NH on the (101) face of low-cristobalite SiO₂ bearing 4.9 single silanol groups per nm² (intact molecule, surface coverage 0.61 nm^-2) was studied in rev-vdW-DF2//r2SCAN+rVV10 (remark: the same calculation in r2SCAN+rVV10 missed its lab check; at best metastable, as a reacted form is lower in r2SCAN+rVV10), where its energy of adsorption, negative when adsorption is favorable equals -0.34 eV.